| Formula | Symmetry | Method | Remark | Bulk-to-shear modulus ratio | Longitudinal speed of sound [km s⁻¹] | Transverse speed of sound [km s⁻¹] | Debye-averaged speed of sound [km s⁻¹] | Characteristic Debye temperature Θ [K] | Minimum lattice contribution to the thermal conductivity [W/m·K] | measured |
|---|---|---|---|---|---|---|---|---|---|---|
| Hg$_2$ZnO$_3$ | Cmc2$_1$, no. 36 | r2SCAN | - | 12.4 | 3.61 | 0.97 | 1.11 | 133 | 0.50 | - |
| CaLa$_2$PdPt$_2$Sn$_3$ | Amm2, no. 38 | r2SCAN | metallic, and in good metals electrons carry most of the heat | 2.10 | 4.02 | 2.17 | 2.42 | 253 | 0.57 | - |
| C$_{24}$H$_{22}$Cl$_2$N$_4$O$_6$ | P$\bar{1}$, no. 2 | r2SCAN+rVV10 | - | 3.39 | 3.85 | 1.77 | 1.99 | 281 | 0.92 | - |
| CoFeSe$_2$ | P$\bar{4}$m2, no. 115 | r2SCAN+rVV10 | - | 1.48 | 3.18 | 1.89 | 2.10 | 229 | 0.52 | - |
| CuV$_2$Se$_4$ | Pm, no. 6 | r2SCAN | metallic, and in good metals electrons carry most of the heat | 2.16 | 4.20 | 2.25 | 2.51 | 275 | 0.65 | - |
| Zr$_2$TiNi$_3$PdAs$_4$ | Pm, no. 6 | r2SCAN | metallic, and in good metals electrons carry most of the heat | 2.34 | 5.41 | 2.82 | 3.16 | 371 | 0.96 | - |
| Ta$_3$Ru$_3$Pt$_2$ | Pmmm, no. 47 | r2SCAN | metallic, and in good metals electrons carry most of the heat | 2.23 | 5.16 | 2.74 | 3.06 | 366 | 0.96 | - |
| NbO(AsO4) | Pna21 | r2SCAN | - | 1.38 | 5.35 | 3.24 | 3.59 | 430 | 1.1 | - |
| Bi$_{12}$VO$_{20}$ | I23, no. 197 | r2SCAN+U | metallic, and in good metals electrons carry most of the heat | 1.82 | 3.20 | 1.80 | 2.00 | 235 | 0.59 | - |
| SrZnFe(PO4)2 | P-1 | r2SCAN+U | - | 2.17 | 5.81 | 3.10 | 3.47 | 451 | 1.3 | - |
| CuCr2(P2O7)2 | P21/c | r2SCAN+U | - | 1.26 | 6.60 | 4.10 | 4.52 | 581 | 1.5 | - |
| NbVCu$_2$Si$_4$ | P4mm, no. 99 | r2SCAN | metallic, and in good metals electrons carry most of the heat | 1.49 | 7.34 | 4.37 | 4.84 | 608 | 1.6 | - |
| molybdenum trioxide | P$\bar{1}$, no. 2 | r2SCAN | - | 1.04 | 4.25 | 2.75 | 3.02 | 379 | 0.96 | MoO3 (Pnma): Debye temperature = 340 K (calorimetric, specific heat) |
| EuTiO3Cl | C2/m | r2SCAN | - | 2.28 | 5.40 | 2.84 | 3.18 | 380 | 1.0 | - |
| CrCo$_2$Rh | I$\bar{4}$m2, no. 119 | r2SCAN | metallic, and in good metals electrons carry most of the heat | 1.67 | 5.83 | 3.36 | 3.73 | 482 | 1.3 | - |
| C11H6O4 | P-1 | r2SCAN+rVV10 | - | 2.27 | 3.82 | 2.01 | 2.25 | 317 | 0.97 | - |